We ran DFT (PBEsol) on CdPbSe2 (P-4m2) and found that its electron effective mass is 0.29 m0. We ran DFT (LDA) on bromellite (beryllium monoxide) and found that its electron effective mass is 0.65 m0.